We ran PBEsol on the band of the antisymmetric Hf-Cl stretch of Cl bonded to Hf (one mode per cell) at the reacting site before the step O-HfCl3* + iPrOH → O-HfCl2(OiPr)* + HCl (earlier: HfCl4 binds at O-H and loses Cl as HCl) on alpha-cristobalite SiO₂ (101) surface carrying 4.9 × 10¹⁴ single silanols/cm² (1.6 nm² cell) (remark: not checked against measurements; less sure, as it couples to atoms that were held) and found that its IR intensity per cell with the field normal to the surface is 4.8 km/mol.